Calculated properties

We ran HSE06 on CuAg2Al3S6 (C2) (remark: doubtful: it includes the strain energy of another functional's geometry) and found that its energy of mixing from CuAlS2 and AgAlS2 in the P-4m2 structure is 13.79 meV/atom.